DFT (r2SCAN) gives Ta3Mo2WB6 (space group C2) a volume per atom of 10.8 Å3/atom.
TM gives In2Se (space group P-3m1) (-0.5% biaxial strain in the (11-20) plane) a volume per atom of 25.5 Å3/atom.
DFT (PBEsol) predicts that ordered CsCaAs0.5Sb0.5 (space group P4mm) has a volume per atom of 38.8 Å3/atom.
mBEEF predicts that RbKSe (space group Pnma) has a volume per atom of 37.0 Å3/atom.
DFT (PBEsol) predicts that CsBr2 (space group C2/m) has a volume per atom of 43.0 Å3/atom.
DFT (r2SCAN) predicts that YMn2Ge2 (space group I4/mmm) (remark: doubtful) has a volume per atom of 18.4 Å3/atom.
r2SCAN+rVV10 predicts that ordered MoPtSe3.5Te0.5 (space group P3m1) (remark: doubtful: a missing or small moment may come from starting with too little spin, or none) has a volume per atom of 22.2 Å3/atom.
DFT (r2SCAN) gives SnCdK2S4 (space group I-42m) (at 4.5 GPa) a volume per atom of 22.7 Å3/atom.